Calculated properties

[PBE0-D3(BJ)/SMD//B3LYP-D4] the aqueous cleavage of the Si-O bond of Si(OH)2-O in the ring Si(OH)2O(SiH2O)2 (a cluster model of strained SiO2) by water (helped by H3PO4), 3 further explicit waters, etchant at 1 mol/L, associative path (remark: this method missed its lab check; in ωB97M-V/SMD it lies below a neighboring minimum, so is no barrier from that side): ΔG of TS2 vs. separated reactants (H transfer, 25 °C) = 56.5 kJ mol⁻¹
[RPBE//rev-vdW-DF2] the reaction W(C2H5)Cl4* → WCl4* + C2H5* on W(110) (remark: this method puts whole depositions too far uphill): ΔE_rxn (species adsorbed separately) = -0.37 eV
[scalar-relativistic r2SCAN] an isolated pair of neutral Mg and Ni atoms, lowest electronic state found, spin-unrestricted: S² expectation value at an internuclear distance of 1 Å = 0.70, S² expectation value at an internuclear distance of 1.1 Å = 0.54, S² expectation value at an internuclear distance of 1.2 Å = 0.36, S² expectation value at an internuclear distance of 1.3 Å = 0.15, S² expectation value at an internuclear distance of 1.4 Å = 0.00, S² expectation value at an internuclear distance of 1.5 Å = 0.00
[r2SCAN+rVV10 on rev-vdW-DF2 geometries] clean monoclinic HfO2(001), ordered monolayer of the alcohol C12H26O (R-OH → RO* + H*, R = dodecyl, H* on a surface anion), coverage 2.53 molecules nm⁻², 2 per surface cell (remark: this kind of calculation missed its lab check; such changes were mostly too negative; includes a rearrangement of the surface): coating-induced work function change Δφ from the vacuum level shift under flat-band conditions = -0.95 eV
[LAK on r2SCAN geometries] InGaZnO4 in the amorphous state, In atom (bonded to 5 O; 3.43 Å from the defect) at interstitial H (charge +1; as a hydroxyl; nearest metals Zn at 2.3 Å, Ga at 2.5 Å, Zn at 2.6 Å, Ga at 2.7 Å and Zn at 3.4 Å) (remark: such values missed their lab check, which had only other elements; a learned potential made the glass): nuclear quadrupole interaction constant C_Q(¹¹⁵In) = 308 MHz
[HSE06 on r2SCAN geometries] amorphous gallium-zinc oxide (1:1 Ga:Zn), Zn atom (neighbours O at 1.86, 1.87 and 2.02 Å; nearest metal Zn at 2.79 Å; 1.94 Å from the defect) at an O vacancy (charge +1; the missing O was bonded to 1 Ga and 2 Zn; nearest metals Ga at 1.6 Å, Zn at 1.9 Å, Zn at 1.9 Å, Zn at 3.4 Å and Zn at 3.5 Å) (remark: a learned potential made the glass; this form is never the stable one in HSE06): s-like net spin within the atom's PAW radius = 0.011 electrons, atomic p spin population (PAW sphere) = 0.021 electrons, on-site d spin population (PAW sphere) = 0.014 electrons
[harmonic transition-state theory on optB88-vdW//rev-vdW-DF2] reaction Mo(CH3)Cp2Cl* → MoCp2Cl* + CH3* on Mo(110) (remark: the same calculation in rev-vdW-DF2 missed its lab check on barriers; the barrier may be far too high, as the path may not begin at the reactant's lowest pose; no saddle was found on the path): base-10 logarithm of the forward reaction rate constant in s⁻¹ at 200 °C = 8.0, base-10 logarithm of the forward reaction rate constant in s⁻¹ at 300 °C = 8.9, base-10 logarithm of the forward reaction rate constant in s⁻¹ at 400 °C = 9.4, log₁₀(k_−1/s⁻¹), reverse step, per site with θ = 1 for each reacting adsorbate, T = 300 °C = 6.5
[rev-vdW-DF2//r2SCAN+rVV10] OH on fluorinated monoclinic ZrO2(-111) with 18.0 F/nm², coverage 0.75 × 10¹⁴ cm⁻², molecular state (remark: not checked against measurements; the surface is metastable, as it has a lower form): adsorption energy, defined as E(adsorbate/surface) − E(surface) − E(free adsorbate) = -0.79 eV
[B3LYP-D4/C-PCM] intermediate in the aqueous cleavage of the Si-C bond of Si(OH)F2-CH3 (a cluster model of a low-k organosilicate) by water, 3 further explicit waters, in pure water, associative path; at this point: adduct: Si–C(leaving group) distance = 1.857 Å
[PBEsol] silicon-doped ZrO2 in the polar Pca2_1 phase, Si on 6.25% of cation sites, (111) thin film under 0% epitaxial strain, equal biaxial, one Zr30Si2O64 SQS supercell, single-domain, Cartesian 1 along the longest lattice vector of the polar cell, 3 along +P with fluorite as the zero of polarization (remark: not checked against measurements): C11 = 304 GPa, C22 = 356 GPa, C33 = 365 GPa, C23 = 127 GPa, C13 = 103 GPa, C12 = 119 GPa
[LAK on r2SCAN geometries] Si3Ge (P-4m2) with As on 6.25% of the Ge sites (7.5×10²⁰ cm⁻³), ordered alloy, periodic array of neutral dopants, at the undoped r2SCAN lattice, no spin-orbit coupling (remark: not checked against measurements; the sampled k-points may miss some valleys): Fermi energy measured from the bottom of the conduction band in the dopant-free host with as many added electrons and a uniform neutralizing background = 0.359 eV
[r2SCAN-D4//ωB97X-D3(BJ)] the product complex of the gas-phase ligand exchange GaF3 + BCl3 → GaClF2 + BCl2F, singlet (remark: not checked against measurements): H(298 K) − ΣH(free reactants, 298 K) = -128.3 kJ mol⁻¹
[HSE06-D3(BJ)//r2SCAN+rVV10 with a CCSD(T) cluster correction] α-cristobalite SiO2(101) with 4.9 single silanols per nm², etch step (*NH)(*O)2SiF + HF(g) + NH3(g) → (*NH)(*O)SiF2 + *OH + NH3(g) (HF breaking the Si-O back bond, with NH3 as the proton's relay; NH in place of one of the site's O neighbours), 1.63 nm² cell (remark: not checked against measurements; a better way to the gas may need less): desorption energy of the gas-phase product = 0.50 eV
[ωB97M-V//ωB97X-D3(BJ)] reaction RuO2(OH)(g) + e⁻ → RuO(OH)(g) + O⁻(g) (remark: not checked against measurements; unsure, as CCSD(T) disagrees; a ground state's spin is unsure): thermochemical onset at 0 K = 2.90 eV
[ωB97M-V//ωB97X-D3(BJ)] gas-phase dissociation GaBr3(SMe2) → GaBr3 + Me2S (remark: not checked against measurements): bond dissociation energy at 0 K = 1.10 eV
[r2SCAN molecular dynamics] clean (111) surface of platinum, one impact of a neutral 6.8 eV Xe atom, polar angle of incidence 45°, impact parameters of 1.72 Å and 1.99 Å with respect to two first-layer Pt atoms, surface temperature 0 K, depth counted downward from the top host atom (remark: one trajectory, not a mean): depth of the incident particle at 135.2 fs = -1.96 Å, depth of the incident particle at 187.8 fs = -2.33 Å, depth of the incident particle at 237.7 fs = -2.97 Å, depth of the incident particle at 287.2 fs = -3.65 Å, depth of the incident particle at 336.8 fs = -4.32 Å
[optB88-vdW//r2SCAN+rVV10] amorphous TiO2 with 4.1 OH/nm², reaction Si(nPr)(OMe)3 → Si(nPr)(OMe)2* + OMe* (Si(nPr)(OMe)3 = trimethoxy(propyl)silane), slab cell with a surface area of 1.46 nm² (remark: r2SCAN+rVV10 missed its lab check on barriers; one patch of a glass that a learned potential made): Ea from the adsorbed state = 0.34 eV, ETS relative to the separated reactants = -1.15 eV
[r2SCAN] Al7BN8 (Cm), As incorporated on the Al sublattice (AsAl), ordered-alloy cell, site 4b, N coordination number 4, mean interatomic distance to these N atoms 1.90 Å (remark: this charge state isn't settled): net atomic charge of As from Bader analysis, defect charge state -4 = -0.97 e
[binary-encounter-Bethe (BEB) theory on Hartree-Fock orbitals with an ωB97M-V threshold] gaseous GaMe3(PH3), name: trimethyl(phosphine)gallium (remark: not checked against measurements): total ionisation cross section σ_ion for 10 eV electrons = 0.316 Å², total ionisation cross section σ_ion for 12 eV electrons = 1.10 Å², total ionisation cross section σ_ion for 15 eV electrons = 2.68 Å², total ionisation cross section σ_ion for 20 eV electrons = 6.85 Å², total ionisation cross section σ_ion for 30 eV electrons = 12.3 Å², total ionisation cross section σ_ion for 50 eV electrons = 16.6 Å²
[r2SCAN] In-Ga-Zn oxide (amorphous, 1:3:2 metal atomic ratio), Zn atom (bonded to 5 O; 3.49 Å from the defect) at an O vacancy (charge +2; the missing O was bonded to 2 Ga and 1 Zn; nearest metals Ga at 2.3 Å, Zn at 2.7 Å, Ga at 3.2 Å, Ga at 3.4 Å and Zn at 3.5 Å) (remark: not checked against measurements; a learned potential made the glass; without the cell's charged background, about 0.2 eV higher per unit of positive charge; with the core hole its sign may differ): initial-state chemical shift of the Zn 1s binding energy from its mean in the defect-free film = 0.03 eV, initial-state zinc 1s core-electron binding energy minus that of the same atom without the defect = 0.00 eV
[r2SCAN-D4/SMD//B3LYP-D4] oxidation by aqueous peracetic acid (PAA) of the Ge–Ge bond in germanium modeled as a GeH2(GeH3)–GeH3 cluster, concerted oxidation with 3 additional explicit waters, etchant concentration 1 mol L⁻¹ (remark: this method missed its lab check; the change with temperature is unreliable; B3LYP-D4 and ωB97M-V disagree, so the saddle may be misplaced; ωB97M-V's barriers for Ge and SiGe are far above those from measured etch rates): log10 of the per-bond transition state theory rate in s⁻¹ at 80 °C in 1 M etchant = -3.1
[CCSD(T)//ωB97X-D3(BJ)] gaseous SiH2(tBu), name: (tert-butyl)dihydridosilicon: EA_ad = 1.36 eV
[HSE06] interstitial H atom in the vicinity of the a-Al2O3/a-InGa3Zn2O8 interface, z = 0.9 Å into a-InGa3Zn2O8 (z = 0 at interface 1), nearest bonded atoms 1 O at q = +1, 1 Ga and 1 Zn at q = -1 (remark: one site in one model): net magnetic moment (spin only) in charge state +1 = 0.00 μB, nearest-neighbor distance of the H atom, to O, charge state +1 = 0.961 Å, q_IAO(H), charge state +1 = 0.36 e
[LAK on r2SCAN geometries] amorphous In-Ga-Zn oxide (In:Ga:Zn = 2:2:1), In atom (bonded to 6 O at 2.09 to 2.38 Å), defect-free, quenched sample 4 (remark: such values missed their lab check, which had only other elements; a learned potential made the glass): nuclear quadrupole interaction constant C_Q(¹¹⁵In) = -190 MHz